ScAgAuGa in F$\bar{4}$3m, #216; r²SCAN; Drude plasma frequency: 5.09 eV; root-mean-square Fermi velocity: 7.15 ×10⁵ m/s; ρ$_{0λ}$ product: 14.0 ×10⁻¹⁶ Ω m²
La$_{2}$Co$_{4}$GeSi$_{3}$ in P4mm, #99; r²SCAN; Drude plasma frequency: 3.34 eV; root-mean-square Fermi velocity: 3.43 ×10⁵ m/s; ρ$_{0λ}$ product: 16.6 ×10⁻¹⁶ Ω m²; minimum plasma frequency: 3.07 eV; plasma frequency along the direction where it is highest: 3.82 eV; ρλ product along the best axis: 13.6 ×10⁻¹⁶ Ω m²
Lu$_{2}$Pd$_{2}$Pb in P4/mbm, #127; r²SCAN; Drude plasma frequency: 4.65 eV; root-mean-square Fermi velocity: 5.99 ×10⁵ m/s; ρ$_{0λ}$ product: 14.9 ×10⁻¹⁶ Ω m²; minimum plasma frequency: 3.90 eV; plasma frequency along the direction where it is highest: 5.87 eV; ρλ product along the best axis: 10.9 ×10⁻¹⁶ Ω m²
Na$_{5}$CeO$_{4}$ in C2/m, #12; r²SCAN+U; Drude plasma frequency: 1.55 eV; root-mean-square Fermi velocity: 4.44 ×10⁵ m/s; ρ$_{0λ}$ product: 91.3 ×10⁻¹⁶ Ω m²; minimum plasma frequency: 0.25 eV; plasma frequency along the direction where it is highest: 2.61 eV; ρλ product along the best axis: 32.1 ×10⁻¹⁶ Ω m²